{"compound": "cubic diamond (carbon)", "method": "r2SCAN meta-GGA", "heat of formation [eV/atom]": 0.11, "experiment": "formation enthalpy = 1.89 kJ/mol, or 0.0196 eV/atom (diamond, 298 K, relative to graphite)"}
{"compound": "Sr3BiP", "space_group": "P21/c", "method": "r²SCAN+rVV10", "shear modulus [GPa]": 18, "modulus of elasticity [GPa]": 46}
{"compound": "O9PbV4", "space_group": "P4/n, No. 85", "method": "r²SCAN+U", "net spin moment [μ_B/atom]": 0.00}
{"compound": "Sr4Hf3GeO12", "space_group": "P-1", "system": "neutral Hf vacancy, Hf-rich", "method": "r2SCAN meta-GGA", "formation enthalpy [eV]": 15.25}